Simulation summary

rev-vdW-DF2 run on the reaction CH3C(C)CHC(CH)CH3* → CH3C(C)CHC(C)CH3* + H* on Ru(0001) (remark: this method missed its lab check) finished: activation energy (E_a) relative to the adsorbed reactant state = 0.16 eV
r2SCAN+rVV10//rev-vdW-DF2 run on SiH2(ads) → SiH(ads) + H(ads) on the Mo(110) surface (remark: the same calculation in rev-vdW-DF2 missed its lab check) finished: activation energy (E_a) relative to the adsorbed reactant state = 0.18 eV